First-principles data

Q: What does r²SCAN give for V5Mn4Ru (P4/mmm)?
A: The ε″ (interband, 0.5 eV) is 47, the ε″ (interband, 0.75 eV) is 45, the ε″ (interband, 1 eV) is 39, the ε″ (interband, 1.25 eV) is 27, the ε″ (interband, 1.5 eV) is 26 and the ε″ (interband, 2 eV) is 21.

Task: estimate the r²SCAN result for TiTa2Pd (P4mm).
Answer: ε″ (interband, 0.5 eV) 66, ε″ (interband, 0.75 eV) 61, ε″ (interband, 1 eV) 51, ε″ (interband, 1.25 eV) 36, ε″ (interband, 1.5 eV) 30 and ε″ (interband, 2 eV) 24